{"compound": "F-43m SiGe(110)/Pnma GeSe(001) stack", "method": "r2SCAN+rVV10 with HSE06 band edges", "VBO (film relative to the substrate) [eV]": 0.282, "CBO (film relative to the substrate) [eV]": -0.0420}
{"compound": "Im-3m Ta(100) on Ibam Ba2ZnSb2(010)", "method": "r2SCAN+rVV10", "shortest film–substrate distance [Å]": 2.90, "potential step due to the interface dipole [eV]": 1.36}